Computed values

| formula | case | theory | remark | result |
|---|---|---|---|---|
| amorphous In-Ga-Zn-O (In:Ga:Zn = 4:2:3) | O atom (bonded to 1 In, 1 Ga and 1 Zn; 3.23 Å from the defect) at an O vacancy with one H 3.7 Å away (charge -1; as H on metal; the missing O was bonded to 1 In, 1 Ga and 2 Zn; the metals nearest to the vacant site are Zn at 1.6 Å, In at 2.0 Å, In at 2.2 Å, Zn at 2.3 Å and Ga at 3.0 Å) | r2SCAN | such values missed their lab check; a learned potential made the glass; it may ionize in a larger cell; metals trap two of the electrons, and in HSE06 such forms are almost never as stable as charge +1 | ¹⁷O quadrupole coupling constant (C_Q) 5.85 MHz; η_Q 0.18 |
| fluorinated monoclinic HfO2(-111), with 18.3 F per nm² | reaction Hf(CH3COO)3* + F* + CH3COOH(g) → Hf(CH3COO)4* + HF(g) at a top Hf atom (originally bonded to 6 F; already out on the surface, 6.3 Å from its lattice site), in a rebuilt form of the surface, 1.31 nm² cell | HSE06-D3(BJ)//r2SCAN+rVV10 | not checked against measurements; crowded by its periodic images; includes a rearrangement of the surface; the surface has many rebuilt forms, and lower ones may exist; the surface is metastable, as it has a lower form | reaction energy of ligand uptake -0.23 eV |